First-principles data

Task: estimate the r2SCAN+SOC result for a rock-salt zirconium nitride(001) slab in Fm-3m, no. 225 (13.7 Å thick).
Answer: surface energy per unit area 1.55 J/m^2

Task: estimate the PBEsol result for a tetragonal BeZnSnGeP4(100) slab in I-4, no. 82 (10.8 Å thick).
Answer: valence band maximum below the vacuum level 4.90 eV

Task: estimate the PBE+D3 result for the neutral point defect V_S in trigonal In4Se3S in P3m1, no. 156 (32-atom supercell).
Answer: calculated largest gap near EF 0.447 eV and calculated HOMO-LUMO gap 0.447 eV

Q: What does PBE give for 4H-silicon in P63/mmc, no. 194?
A: The calculated band-gap energy is 0.59 eV.
In the lab, Si (diamond-type) shows a band gap of 1.1 eV (indirect).